Computed values

Within PBEsol on r2SCAN geometries, tellurium on a zirconium site at an I2-type (0001) stacking fault in Zr (zirconium) (No. 194) (remark: not checked against measurements) is found to have an E_seg at the site nearest the fault plane, negative for binding of -0.408 eV.
Within ωB97M-V/SMD//B3LYP-D4, the third transition state in the aqueous cleavage of the Si-O bond of Si(OH)2-O in the ring Si(OH)2O(SiH2O)4 (a cluster model of SiO2) by HF2⁻ (3 further explicit waters, etchant at 1 mol/L, associative path; at this point: Si-O breaks) is found to have a Si–O(leaving group) Wiberg bond index of 0.21, an intrinsic atomic orbital (IAO) charge on the Si center of 1.94 e and an IAO atomic charge on the departing O atom of -0.88 e.
An O atom (bonded to 1 Ga and 2 Zn at 1.86 to 2.02 Å) in amorphous In-Ga-Zn-O (In:Ga:Zn = 2:2:1) (defect-free, melt-quenched sample 4) was studied in LAK on r2SCAN geometries (remark: such values missed their lab check; a learned potential made the glass), where its C_Q (e²qQ/h) of ¹⁷O equals 3.74 MHz.
the reaction Ru(CH3)(CO)2* → Ru(CH3)(CO)* + CO* on Ru(0001) was studied in optB88-vdW//rev-vdW-DF2 (remark: this method puts whole depositions too far uphill), where its reaction energy with each species adsorbed separately equals -0.32 eV.
gaseous SnCl2(OCH2CF3) (name: dichloro(2,2,2-trifluoroethoxo)tin) was studied in ωB97M-V//ωB97X-D3(BJ) (remark: not checked against measurements), where its adiabatic EA equals 4.18 eV.
Within r²SCAN, a Zn atom (bonded to 4 O; 2.80 Å from the defect) at interstitial H (charge +1; as a hydroxyl; nearest metals Zn at 2.4 Å, Zn at 2.4 Å, Zn at 2.5 Å, Zn at 2.7 Å and Zn at 2.8 Å) in amorphous In-Ga-Zn-O (In:Ga:Zn = 1:1:4) (remark: such values missed their lab check; a learned potential made the glass) is found to have a ⁶⁷Zn NMR quadrupolar coupling parameter C_Q of 22.7 MHz and a quadrupolar asymmetry of 0.51.
The etch step (*O)2SiF2 + Cl2(g) → (*O)SiClF2 + *OCl (Cl2 breaking the Si-O back bond; once the site has reacted with 1 HF) on amorphous SiO2 with 4.1 OH per nm² (at the Si that starts bonded to F at 1.57, F at 1.58, O at 1.61 and O at 1.61 Å, whose 1.61 Å bond breaks, 1.45 nm² cell) was studied in transition-state theory on r2SCAN+rVV10 (remark: this method missed its lab check on barriers; a lower path may exist; one patch of a glass that a learned potential made; one site of one small amorphous model; the surface is metastable, as it has a lower form), where its base-10 logarithm of the reaction rate in s⁻¹ per unoccupied site, starting from the gaseous reactant at 1 Torr and 25 °C equals -40.2, its base-10 logarithm of the reaction rate in s⁻¹ per unoccupied site, starting from the gaseous reactant at 1 Torr and 250 °C equals -22.1, its base-10 logarithm of the reaction rate in s⁻¹ per unoccupied site, starting from the gaseous reactant at 1 Torr and 600 °C equals -12.3, its decadic logarithm of the barrier-crossing rate constant in s⁻¹ from the adsorbed state at 25 °C equals -36.0, its decadic logarithm of the barrier-crossing rate constant in s⁻¹ from the adsorbed state at 250 °C equals -15.6 and its decadic logarithm of the barrier-crossing rate constant in s⁻¹ from the adsorbed state at 600 °C equals -4.8.
Co-site Ge (Ge_Co) in CoSi (cobalt monosilicide) (No. 198) was studied in r2SCAN + defect scattering theory (remark: not checked against measurements; only the initial slope, as a whole at.% may add far less; may not be converged with the cell's size), where its residual resistivity per atomic percent in the dilute limit equals 2830 μΩ cm per at.%.